CsTlIn2I4 (P2/m, No. 10) by PET-OMat-S (machine-learned potential) -> E_form -0.89 eV per atom